First-principles data

| crystal | space group | case | theory | remark | result |
|---|---|---|---|---|---|
| cubic diamond (C) | - | Au at a substitutional site (Au(C)), net spin 3 μB at charge 0 and 2 μB at charge -1 | r²SCAN | - | mass-weighted displacement ΔQ between the charge states (0/-1) 1.31 amu^½ Å; largest displacement of an atom between the charge states (0/-1) 0.08 Å |
| amorphous In-Ga-Zn oxide (In:Ga:Zn = 1:1:4) | - | H atom (of a hydroxyl; nearest O at 0.992 and 1.84 Å; its O has Zn at 1.99 Å (which has 4 O), Ga at 2.01 Å (4 O), Zn at 2.25 Å (4 O)) at interstitial H (charge +1; as a hydroxyl; nearest metals Zn at 2.4 Å, Ga at 2.4 Å, Zn at 2.6 Å, In at 2.7 Å and Ga at 3.3 Å) | LAK on r2SCAN geometries | such values missed their lab check, which had only other elements; a learned potential made the glass; includes a lasting rearrangement of the glass | quadrupole coupling C_Q of ²H 0.214 MHz; field-gradient asymmetry η 0.09 |
| reaction Ru(dmbd)(CO)3* + O* → Ru(CO)3* + CH3C(CH2)C(CH3)CH2O* on Ru(10-15) | - | dmbd: 2,3-dimethylbutadiene | harmonic transition-state theory on r2SCAN+rVV10//rev-vdW-DF2 | the same calculation in rev-vdW-DF2 missed its lab check on barriers; the barrier may be far too high, as the path may not begin at the reactant's lowest pose | log10 of the forward rate constant in s⁻¹ (200 °C, per site at unit coverages) -8.0; log10 of the forward rate constant in s⁻¹ (300 °C, per site at unit coverages) -4.2; log10 of the forward rate constant in s⁻¹ (400 °C, per site at unit coverages) -1.5; log10 of the backward rate constant in s⁻¹ (300 °C, per site at unit coverages) -1.1 |
| one adsorbed Mg atom on an Au(100) substrate | - | - | r2SCAN+rVV10 | - | distance to the nearest Au atom (at its lowest site) 2.63 Å; height above the clean surface's outermost atom (at its lowest site) 1.57 Å; Bader charge (at its lowest site) 1.45 e; magnitude of its Hirshfeld spin moment (at its lowest site) 0.00 μB |
| amorphous indium-zinc oxide (2:1 In:Zn) | - | O atom (neighbours In at 2.14 Å (which has 5 O), In at 2.19 Å (5 O), In at 2.31 Å (4 O), In at 2.54 Å (6 O); 2.1 Å from the defect) at an O vacancy (charge 0; the missing O was bonded to 3 In; nearest metals In at 1.9 Å, In at 2.0 Å, In at 2.5 Å, Zn at 3.0 Å and Zn at 3.1 Å), 1 eV broadening, energy scale calibrated to ZnO's measured peak | r2SCAN with a full core hole | such values missed their lab check; a learned potential made the glass | onset of the O K-edge absorption (where the cross-section reaches 0.25 Mb) 530.83 eV; centroid of the O K-edge absorption (over 528 to 548 eV) 537.86 eV; peak energy of the O K-edge absorption (1st of 3 peaks) 532.4 eV; peak energy of the O K-edge absorption (2nd of 3 peaks) 537.5 eV; peak energy of the O K-edge absorption (3rd of 3 peaks) 543.3 eV |
| bixbyite In2O3 | Ia-3 | In-site Fe (Fe(In)), S6-symmetric In site, charge +1, 4 unpaired electrons, no free-carrier scattering, 1e20 defects/cm³ | HSE06 (partly with r2SCAN force constants) + T-matrix and Boltzmann transport | the same calculation in r2SCAN missed its lab check on dopants that give free carriers; the defect's scattering is probably a little low; leaves out scattering by the defect's spin or reorientation; the change in the bonds probably reaches beyond the atoms calculated | mean phonon-defect scattering rate (0.5 THz) 0.023 ns⁻¹; mean phonon-defect scattering rate (1 THz) 0.32 ns⁻¹; mean phonon-defect scattering rate (1.5 THz) 1.5 ns⁻¹; mean phonon-defect scattering rate (2 THz) 4.7 ns⁻¹; mean phonon-defect scattering rate (3 THz) 44 ns⁻¹; mean phonon-defect scattering rate (4 THz) 67 ns⁻¹ |
| elementary step *SiH2C(CH3)(NCH3)2 → *SiHC(CH3)(NCH3)2 + *H on the Ni/Si-terminated (010) facet of NiSi in the cell setting with b < a < c | - | - | RPBE//rev-vdW-DF2 | - | activation barrier from the adsorbed reactant 0.46 eV |
| interstitial H near the interface of pseudomorphic Ge on Si(001) | - | 5.8 Å into the Ge from interface 1, bonded to 2 Ge at charge +1, bonded to 1 Ge at charge -1 | HSE | one site in one model; this method missed its lab check; includes rebonding | mass-weighted displacement ΔQ between the charge states (+1/-1) 8.2 amu^½ Å |
| Ca and Hf co-doped wurtzite AlN (8.33% and 8.33% of cation sites, respectively) | - | (0001) film at +1% biaxial strain, one quasi-random Al40Ca4Hf4N48 cell, lowest unconstrained path found for polarization reversal in 48 formula units | HSE06 on r2SCAN+rVV10 geometries | - | calculated band gap (at the transition state) 3.9 eV |
| amorphous multicomponent oxide with In, Ga and Zn cations in a mole ratio of 3:1:2 | - | Ga atom (neighbours O at 1.82, 1.89, 2.00 and 2.20 Å; H at 1.64 Å; nearest metal In at 3.00 Å; 1.64 Å from the defect) at an O vacancy with one H 2.0 Å away (charge -1; as H on metal; the missing O was bonded to 3 In; the metals nearest to the vacant site are In at 1.7 Å, In at 1.7 Å, In at 2.2 Å, Ga at 3.6 Å and Ga at 3.6 Å) | LAK on r2SCAN geometries | such values missed their lab check; a learned potential made the glass; metals trap two of the electrons, and in HSE06 such forms are almost never as stable as charge +1 | quadrupole coupling C_Q of ⁷¹Ga 27.2 MHz; field-gradient asymmetry η 0.52 |
| amorphous In-Ga-Zn oxide (In:Ga:Zn = 3:2:1) | - | Ga atom (neighbours O at 1.85, 1.89, 1.97 and 2.18 Å; H at 1.67 Å; nearest metal In at 3.05 Å; 1.67 Å from the defect) at an O vacancy holding one H (charge +1; as H on metal; the missing O was bonded to 1 In, 1 Ga and 1 Zn; nearest metals Ga at 1.7 Å, In at 2.0 Å, Zn at 3.2 Å, Ga at 3.2 Å and In at 3.7 Å) | HSE06 on r2SCAN geometries | such values missed their lab check; a learned potential made the glass; includes a lasting rearrangement of the glass | quadrupole coupling C_Q of ⁷¹Ga 13.3 MHz; field-gradient asymmetry η 0.70 |
| surface reaction cyclo[CH2CH2CH2CH2CH2CH2CHCH]ad → cyclo[CH2CH2CH2CHCH2CH2CHCH]ad + Had on Al/Cu-terminated θ-CuAl2(101) | - | - | r2SCAN+rVV10//rev-vdW-DF2 | not checked against measurements | reaction energy (each species adsorbed separately) 0.09 eV |